Computed values

[r²SCAN, from the Fermi surface] Zr3GaO (Cmcm): average plasma frequency ωp = 3.35 eV
[r²SCAN+rVV10, from the Fermi surface] cubic Ga3Se4 (P-43m): average plasma frequency ωp = 3.58 eV
[r²SCAN+rVV10, from the Fermi surface] AuTe2I (Pmma): average plasma frequency ωp = 0.96 eV
[r²SCAN, from the Fermi surface] orthorhombic molybdenum digermanide: average plasma frequency ωp = 1.29 eV
[r²SCAN, from the Fermi surface] orthorhombic V2NbC (Cmcm): average plasma frequency ωp = 4.05 eV
[r²SCAN+rVV10, from the Fermi surface] orthorhombic Sn2InS4 (Cmmm): average plasma frequency ωp = 3.87 eV
[r²SCAN+rVV10, from the Fermi surface] orthorhombic Nb2CsS4 (Pnnm): average plasma frequency ωp = 2.10 eV
[r²SCAN, from the Fermi surface] monoclinic CuSrLi (C2/m): average plasma frequency ωp = 3.94 eV